DFT results

Compound; Symmetry; Functional; Result
Ca5La; Amm2; DFT (r2SCAN); "ρλ along the worst axis 86.5 ×10⁻¹⁶ Ω m²; charge-current spin polarization Pj 6 %"
Y2Ir3Ga9; Cmcm; DFT (r2SCAN); ρλ along the worst axis 39.6 ×10⁻¹⁶ Ω m²
Zr6IrAl2; P-62m; DFT (r2SCAN); ρλ along the worst axis 19.8 ×10⁻¹⁶ Ω m²
RhIr3; I4/mmm; DFT (r2SCAN); ρλ along the worst axis 4.97 ×10⁻¹⁶ Ω m²
Sc3HfGeSi7; Pmm2; DFT (r2SCAN); ρλ along the worst axis 45.1 ×10⁻¹⁶ Ω m²
GdFeC2; Amm2; DFT (r2SCAN); ρλ along the worst axis 271 ×10⁻¹⁶ Ω m²
Sr2NiPd3Sb4; P-4m2; DFT (r2SCAN); ρλ along the worst axis 47.8 ×10⁻¹⁶ Ω m²
CoNi2Cu; Pmmm; DFT (r2SCAN); "ρλ along the worst axis 8.08 ×10⁻¹⁶ Ω m²; charge-current spin polarization Pj 53 %"